First-principles data

amorphous InGaZnO4 (cooled at 270 K/ps), O atom (bonded to 2 In, 1 Ga and 1 Zn; to 1 In, 1 Ga and 1 Zn without the defect; 3.74 Å from the defect) at an O vacancy holding two H (charge +2; as one H on metal and a hydroxyl; the missing O was bonded to 3 Zn; nearest metals Zn at 1.8 Å, Zn at 2.2 Å, Zn at 2.5 Å, Zn at 3.2 Å and In at 3.7 Å); r2SCAN (remark: not checked against measurements; a learned potential made the glass; without the cell's charged background, about 0.2 eV higher per unit of positive charge; with the core hole its sign may differ); O 1s binding energy shift without final-state effects, relative to the O average in the defect-free film 0.71 eV; O 1s binding energy shift without final-state effects, relative to the same atom in the absence of the defect 0.19 eV